Simulation summary

compound	space group	functional	result
Y3Ru2Ge	P4/mmm	DFT (r2SCAN)	mean Y Bader volume 14.9 Å³; mean Ru Bader volume 26.0 Å³; mean Ge Bader volume 26.6 Å³
Pd8Au3	C2/m	DFT (r2SCAN)	mean Pd Bader volume 15.0 Å³; mean Au Bader volume 17.2 Å³
Fr2NaLuI6	Fm-3m	r2SCAN+rVV10	mean Fr Bader volume 47.6 Å³; mean Na Bader volume 9.5 Å³; mean Lu Bader volume 15.0 Å³; mean I Bader volume 52.8 Å³
YAu5	F-43m	DFT (r2SCAN)	mean Y Bader volume 15.1 Å³; mean Au Bader volume 20.3 Å³
La3Ga4Si4	C2/m	DFT (r2SCAN)	mean La Bader volume 23.5 Å³; mean Ga Bader volume 19.3 Å³; mean Si Bader volume 22.1 Å³
IrPdZn6	Pmm2	DFT (r2SCAN)	mean Ir Bader volume 20.1 Å³; mean Pd Bader volume 17.6 Å³; mean Zn Bader volume 12.1 Å³
GaPaI6	C2/m	r2SCAN+rVV10	mean Ga Bader volume 22.6 Å³; mean Pa Bader volume 21.0 Å³; mean I Bader volume 49.2 Å³
Ba2Ag2Sn	C2/c	DFT (r2SCAN)	mean Ba Bader volume 29.1 Å³; mean Ag Bader volume 28.3 Å³; mean Sn Bader volume 39.9 Å³
Mg2Ni2H5	P4/mmm	DFT (r2SCAN)	mean Mg Bader volume 5.6 Å³; mean Ni Bader volume 14.5 Å³; mean H Bader volume 6.1 Å³
MgCo6As3P	P-6m2	DFT (r2SCAN)	mean Mg Bader volume 5.6 Å³; mean Co Bader volume 10.9 Å³; mean As Bader volume 17.4 Å³; mean P Bader volume 12.6 Å³
RhZn2Ge2	C2/m	DFT (r2SCAN)	mean Rh Bader volume 17.7 Å³; mean Zn Bader volume 13.6 Å³; mean Ge Bader volume 17.3 Å³
Y3Pt2Sn3	P-62m	DFT (r2SCAN)	mean Y Bader volume 15.3 Å³; mean Pt Bader volume 27.4 Å³; mean Sn Bader volume 29.0 Å³
Ba2In15Bi2	R-3m	DFT (r2SCAN)	mean Ba Bader volume 30.5 Å³; mean In Bader volume 28.5 Å³; mean Bi Bader volume 33.9 Å³
BaLa2Cu6	P6/mmm	DFT (r2SCAN)	mean Ba Bader volume 25.3 Å³; mean La Bader volume 23.7 Å³; mean Cu Bader volume 20.5 Å³
Na4HF3	Pm-3m	DFT (r2SCAN)	mean Na Bader volume 8.2 Å³; mean H Bader volume 15.5 Å³; mean F Bader volume 16.9 Å³
CuZn2In	P2_1/m	DFT (r2SCAN)	mean Cu Bader volume 14.5 Å³; mean Zn Bader volume 15.4 Å³; mean In Bader volume 20.0 Å³
C7H5NSSe	P2_1/c	r2SCAN+rVV10	mean C Bader volume 10.6 Å³; mean H Bader volume 5.8 Å³; mean N Bader volume 13.5 Å³; mean Se Bader volume 36.6 Å³; mean S Bader volume 24.6 Å³
C10H8Br2CuN2	C2/c	r2SCAN+rVV10	mean N Bader volume 12.9 Å³; mean H Bader volume 6.2 Å³; mean Cu Bader volume 11.9 Å³; mean C Bader volume 10.1 Å³; mean Br Bader volume 36.3 Å³
Nb4CTe5	C2/m	DFT (r2SCAN)	mean Nb Bader volume 14.6 Å³; mean C Bader volume 12.4 Å³; mean Te Bader volume 32.1 Å³
Ba2TmReO6	Fm-3m	DFT (r2SCAN)	mean Ba Bader volume 22.2 Å³; mean Tm Bader volume 11.7 Å³; mean Re Bader volume 10.1 Å³; mean O Bader volume 13.0 Å³
Gd2MgRhO6	P2_1/c	DFT (r2SCAN)	mean Gd Bader volume 13.9 Å³; mean Mg Bader volume 4.4 Å³; mean Rh Bader volume 10.6 Å³; mean O Bader volume 12.2 Å³
Y3Ni7B2	P6_3/mmc	DFT (r2SCAN)	mean Y Bader volume 14.3 Å³; mean Ni Bader volume 14.0 Å³; mean B Bader volume 8.2 Å³
BaPdInGe2	I4mm	DFT (r2SCAN)	mean Ba Bader volume 26.2 Å³; mean Pd Bader volume 22.6 Å³; mean In Bader volume 24.4 Å³; mean Ge Bader volume 22.6 Å³
Mo3CrGa2C2	P3m1	DFT (r2SCAN)	mean Mo Bader volume 13.8 Å³; mean Cr Bader volume 9.9 Å³; mean Ga Bader volume 16.6 Å³; mean C Bader volume 9.4 Å³
Ca2MnPd5Cu2	P4/mbm	DFT (r2SCAN)	mean Ca Bader volume 12.6 Å³; mean Mn Bader volume 13.6 Å³; mean Pd Bader volume 20.8 Å³; mean Cu Bader volume 13.1 Å³
C16H20CoMo6N6O22	P-1	r2SCAN+rVV10	mean Co Bader volume 8.8 Å³; mean Mo Bader volume 9.2 Å³; mean C Bader volume 10.4 Å³; mean O Bader volume 15.2 Å³; mean N Bader volume 12.3 Å³; mean H Bader volume 4.1 Å³
Sc3Ga3Si	Imm2	DFT (r2SCAN)	mean Sc Bader volume 12.5 Å³; mean Ga Bader volume 24.1 Å³; mean Si Bader volume 22.6 Å³
La3N2Br3	Cmcm	r2SCAN+rVV10	mean La Bader volume 21.5 Å³; mean N Bader volume 16.4 Å³; mean Br Bader volume 32.8 Å³
Ba3CaIr2O9	P-3m1	DFT (r2SCAN)	mean Ba Bader volume 22.0 Å³; mean Ca Bader volume 10.5 Å³; mean Ir Bader volume 11.1 Å³; mean O Bader volume 12.4 Å³
SrLaO2I	Cmcm	r2SCAN+rVV10	mean Sr Bader volume 18.6 Å³; mean La Bader volume 21.6 Å³; mean O Bader volume 15.6 Å³; mean I Bader volume 48.4 Å³
Sn4BiSb5	I4/mmm	r2SCAN+rVV10	mean Sn Bader volume 25.9 Å³; mean Bi Bader volume 28.8 Å³; mean Sb Bader volume 31.7 Å³
Tl2MnF5·H2O	Cmcm	r2SCAN+U+rVV10	mean Tl Bader volume 26.5 Å³; mean Mn Bader volume 7.4 Å³; mean O Bader volume 17.1 Å³; mean H Bader volume 1.7 Å³; mean F Bader volume 14.0 Å³